First-principles data

r2SCAN+rVV10 predicts that the reaction thiophene → C4H3S* + H* (by C-H scission) on pristine W(110) (in-plane cell area 1.13 nm²) has a Bader charge of the reacting W atom at the transition state of 0.32 e, a Bader charge of the reacting C atom at the transition state of -0.44 e and a Bader charge of the reacting H atom at the transition state of -0.11 e.